DFT results

Q: What does r2SCAN+rVV10 give for the etch step (*Si)SiF3 + HF(g) → *SiH + SiF4(g) (HF breaking the last Si-Si back bond; once the site has reacted with 2 HF) on Si(110), with one H on each top Si atom (1.25 nm² cell)?
A: The dipole change Δμ per cell along the outward surface normal (TS minus starting surface) is -0.07 e Å, the transition-state Hirshfeld charge of the reacting fluorine atom is -0.07 e and the transition-state Hirshfeld charge of the reacting hydrogen atom is 0.07 e.

Task: estimate the r2SCAN+rVV10 result for the etch step (*O)Si(OH)3 + H3PO4(g) → *OH + Si(OH)3(OPO(OH)2)(g) (H3PO4 breaking the last Si-O back bond; once the site has reacted with 2 H2O) on α-cristobalite SiO$_{2}$(101) surface with 4.9 single silanols/nm² (A$_{cell}$ = 1.63 nm²).
Answer: outward surface dipole change per cell from before to after the step, with any gas-phase product removed 0.38 e Å